Simulation summary

Within DFT-r2SCAN, the 11 O atoms (those within 4 Å of the defect) at interstitial H (charge -1; as H on metal; nearest metals In at 1.8 Å, In at 2.3 Å, Ga at 2.4 Å, Ga at 2.6 Å and Ga at 2.9 Å) in amorphous In-Ga oxide (In:Ga = 3:1) (remark: not checked against measurements; a learned potential made the glass; it may ionize in a larger cell; usually not the lowest form at this charge; without the cell's charged background, about 0.2 eV higher per unit of positive charge) is found to have a mean O 1s ΔBE (initial state, same atoms, defective minus defect-free) of -0.13 eV. An O atom (bonded to 3 Ga; 2.74 Å from the defect) (the lower in coupling of 2 such) at interstitial H (charge -1; as H on metal; nearest metals Ga at 1.6 Å, Ga at 1.8 Å, Ga at 2.8 Å, Ga at 2.8 Å and Ga at 3.0 Å) in amorphous Ga2O3 was studied in LAK on r2SCAN geometries (remark: such values missed their lab check; a learned potential made the glass; usually not the lowest form at this charge; includes a lasting rearrangement of the glass), where its C_Q(¹⁷O) equals 4.54 MHz. A Ga atom (bonded to 6 O at 1.89 to 2.08 Å) in amorphous In-Ga-O with In:Ga = 1:2 (melt-quench model no. 8, without defects) was studied in HSE06 on r2SCAN geometries (remark: such values missed their lab check; a learned potential made the glass; the sign means little, as η is near 1), where its ⁷¹Ga quadrupole coupling C_Q (eQV_zz/h) equals -10.2 MHz. Within optB88-vdW//rev-vdW-DF2, the reaction SiClCH3* → CH3* + SiCl* on Si/Ti-terminated Ti5Si3(0001) (remark: the same calculation in rev-vdW-DF2 missed its lab check; the program warned about an electronic state) is found to have a forward barrier Ea,fwd, referenced to the adsorbed reactant of 1.32 eV. An O atom (bonded to 3 Ga; 2.95 Å from the defect) at an O vacancy with one H 3.9 Å away (charge +1; as H on metal; the missing O was bonded to 3 Ga; the metals nearest to the vacant site are Ga at 1.8 Å, Ga at 2.1 Å, Ga at 2.4 Å, Ga at 2.9 Å and Ga at 3.2 Å) in amorphous Ga-Zn-O with Ga:Zn = 5:1 was studied in HSE06 on r2SCAN geometries (remark: such values missed their lab check; a learned potential made the glass), where its C_Q(¹⁷O) equals 5.67 MHz. Within rev-vdW-DF2, Co(EtCp)2 adsorbed on Si-terminated CoSi2(111) precovered with 5.4 Cl per nm² (slab cell with a surface area of 1.49 nm²) (remark: includes a transfer of charge that depends on the cell, and is probably overstated) is found to have a longest C-C bond length in the adsorbate of 1.53 Å and a longest Co-C bond length in the adsorbate of 2.06 Å. An O atom (bonded to 2 Ga and 1 Zn; 3.54 Å from the defect) at interstitial H (charge +1; as a hydroxyl; nearest metals Ga at 2.4 Å, Ga at 2.4 Å, Zn at 2.5 Å, Zn at 2.6 Å and Zn at 2.9 Å) in amorphous Ga-Zn-O with Ga:Zn = 1:1 was studied in LAK on r2SCAN geometries (remark: such values missed their lab check; a learned potential made the glass; the sign means little, as η is near 1), where its C_Q(¹⁷O) equals -4.44 MHz. Within r2SCAN+rVV10, R3m γ-InSe with 6.25% Sn_In (Sn concentration 1.1×10²¹ cm⁻³) (bulk layered crystal, periodic array of neutral dopants, site beside 3 Se and 1 In (in its layer's upper half, along z), at the undoped r2SCAN+rVV10 lattice, a competing form, site symmetry m) (remark: not checked against measurements) is found to have an energy referenced to the most stable defect geometry with local symmetry 3m of -0.01 eV, an average Sn nearest-neighbor distance of 2.763 Å, a minimum nearest-neighbor bond length d_min of Sn of 2.670 Å, a longest bond length around Sn of 2.965 Å and a Sn offset from the regular lattice position of 0.27 Å. N on B's site next to interstitial H in h-BN (P63/mmc) (at the measured lattice, charge -2, spin 1/2, about C1 symmetry, nucleus: N with 1 N at 1.35 Å and 2 B at 1.50 to 1.56 Å, part of the defect and with the most spin) was studied in r2SCAN on HSE06 geometries (remark: in a test radical the isotropic part was over 25% off the all-electron value), where its a_iso(¹⁴N) equals 37.0 MHz and its dipolar hyperfine coupling T of ¹⁴N (A∥ = A_iso + 2T) equals 28.6 MHz. W on Si's site near the interface of pseudomorphic Si0.75Ge0.25 on Si(001) (2.1 Å from the interface 1 plane, in Si0.75Ge0.25, coordinated to 4 Si) was studied in HISS (remark: one site in one model; shallow levels aren't counted), where its most stable defect charge state with the Fermi energy at the valence-band maximum of Si0.75Ge0.25 equals 0.00 e and its lowest-energy charge state with the Fermi level at the Si0.75Ge0.25 CBM equals -1 e. An In atom (bonded to 6 O; 2.26 Å from the defect) at an O vacancy (charge +2; the missing O was bonded to 3 In; nearest metals In at 2.2 Å, In at 2.3 Å, In at 2.4 Å, In at 3.1 Å and In at 3.2 Å) in amorphous In2O3 was studied in DFT-r2SCAN (remark: such values missed their lab check, which had only other elements; a learned potential made the glass), where its ¹¹⁵In quadrupole coupling C_Q (eQV_zz/h) equals 190 MHz and its EFG tensor asymmetry equals 0.43. c-C5H5(a) → c-[CCHCHCHCH](a) + H(a) on Cu(111) was studied in harmonic transition-state theory on r2SCAN+rVV10//rev-vdW-DF2 (remark: the same calculation in rev-vdW-DF2 missed its lab check on barriers), where its log10 k_fwd (s⁻¹) at 200 °C equals -5.5, its log10 k_fwd (s⁻¹) at 300 °C equals -2.3, its log10 k_fwd (s⁻¹) at 400 °C equals 0.0 and its log10 of the reverse rate coefficient in s⁻¹ per surface site at 300 °C, for unit coverages of the reacting species equals 6.5. Within DFT-r2SCAN, an O atom (bonded to 2 In and 1 Ga; 3.08 Å from the defect) at an O vacancy (charge 0; the missing O was bonded to 2 In and 1 Ga; nearest metals Ga at 1.5 Å, In at 1.9 Å, In at 2.4 Å, In at 3.2 Å and Ga at 3.3 Å) in amorphous In-Ga oxide (In:Ga = 2:1) (remark: not checked against measurements; a learned potential made the glass; with the core hole its sign may differ) is found to have an O 1s binding energy shift in the initial-state approximation, relative to the O mean in the pristine film of -0.48 eV and a ΔEB(O 1s, initial state) with respect to the same site in the defect-free cell of 0.03 eV. oxygen interstitial close to the amorphous ZrO2/amorphous Al2O3 interface (a-Al2O3, 2.6 Å from interface 2, bonding 2 Al + 1 O (charge +2) / 3 Al (charge -2), EF = Ev of a-ZrO2, vs. the O2 molecule) was studied in DFT-HSE06 (remark: one site in one model; the defect moves or rebonds away from this site; not converged with the cell's size; its depth differs with its charge; not checked against measurements), where its E^f (q = -2) equals 5.11 eV. Within LAK on r2SCAN geometries, an O atom (bonded to 1 In, 1 Ga and 1 Zn; 3.88 Å from the defect) at an O vacancy holding one H (charge +1; as H on metal; the missing O was bonded to 2 In and 2 Zn; nearest metals Zn at 1.7 Å, In at 2.0 Å, In at 2.6 Å, Zn at 2.8 Å and Zn at 3.0 Å) in amorphous In-Ga-Zn-O (In:Ga:Zn = 5:1:6) (remark: such values missed their lab check; a learned potential made the glass) is found to have a C_Q(¹⁷O) of 4.54 MHz. Within r2SCAN+rVV10, the etch step (*Ge)Ge(OH)3 + H2O(g) → *GeH + Ge(OH)4(g) (H2O breaking the last Ge-Ge back bond; once the site has reacted with 2 H2O) on Ge(111), with one H on each top Ge atom (1.25 nm² cell) (remark: may include the relief of strain in an etched pit) is found to have a change in perpendicular dipole moment per cell from the starting surface to the end of the step (positive towards the vacuum, any evolved gas removed) of 0.00 e Å.